- monoclinic RaSc₂F₈ in C2/m: a fit to the RPA's screening (on r2SCAN's bands) reciprocal screening length 1.49 Å⁻¹
- tetragonal KAg₂AsO₄ in I4̄2m: HSEsol theoretical band gap 1.77 eV
- cubic SnH₆S₂Cl₆ in P2₁3: r2SCAN+rVV10 average volume per atom 17.8 A^3/atom
- orthorhombic YSc₂O₄ in Cmcm: r2SCAN ρ(300 K) for 8 nm × 8 nm wire (r2SCAN, SOC-corrected where applicable) 36.1 uOhm cm, τ_Drude (300 K, r2SCAN, SOC-corrected where applicable) 10.6 fs, ρph(77 K) from Ziman's formula (r2SCAN, with any SOC correction) 4.41 uOhm cm, ħω_p (r2SCAN, incl. any SOC correction) 2.85 eV, temperature coefficient of resistivity (TCR) due to electron-phonon scattering at 300 K 0.440 % per K, ρ_max/ρ_min over directions (r2SCAN, SOC-corrected where applicable) 7.23
- orthorhombic Si₂Se in Cmcm: optB86b-vdW crystal density 3.27 g/cc, energy above the convex hull of competing phases 45 meV/atom
- orthorhombic BaMg₂S₃ in Cmcm: r2SCAN+rVV10 static εr 13.4
- orthorhombic CaRhAs₂ (410) in Pnma: r2SCAN+rVV10 surface formation energy 0.99 J/m^2
- rhombohedral Sc₃PdCu₈ in R3̄m, spin-orbit: if heavy: r2SCAN ρ(300 K) for 8 nm × 8 nm wire (r2SCAN, SOC-corrected where applicable) 31.0 uOhm cm
- Sr-åkermanite (Sr₂MgSi₂O₇): r2SCAN's bands fitted to HSE06's (with spin-orbit coupling) E_CBM − E_VBM of the bands used (HSE06+SOC) 6.38 eV
- monoclinic WRu₂ in P2₁/m: r2SCAN+rVV10 crystal density 15.06 g/cc, energy above the convex hull of competing phases 37 meV/atom, cohesive energy 7.27 eV/atom, Fermi-level density of states 0.80 per eV per atom
- Na3InF6 in P21/c, (001) surface: r2SCAN surface formation energy 0.48 J/m^2
- monoclinic Na₃Zn₂SbO₆ in C2/m: Boltzmann equation in r2SCAN fractional contribution of intermode tunnelling to κph at T = 300 K from the phonon Boltzmann equation in r2SCAN 8.31 %, anisotropy factor κ_lat(max)/κ_lat(min) at T = 300 K from the BTE with the r2SCAN meta-GGA 1.42, r2SCAN phonon thermal conductivity κph in the direction of poorest heat conduction at 300 K 4.03 W/(m·K), average relative linewidth ⟨Γ/ω⟩ at 300 K from the r2SCAN phonon Boltzmann equation 3.25 %, κl,avg (300 K, phonon BTE, r2SCAN) 5.09 W/(m·K)
- Ca3Ge2P4 in P21/c: HSE06 theoretical band gap 1.37 eV
- Cs3FeBr5 in I4/mcm: r2SCAN (remark: the magnetic order is undecided) net magnetic moment μ 0.44 μB per atom
- Sc2GeP in Cmcm: HSE06 crystal density 4.24 g/cc, energy above the convex hull of competing phases 8 meV/atom
- cubic Hf₂MoPd in Fm3̄m: r2SCAN shear elastic modulus 77 GPa, modulus of elasticity 201 GPa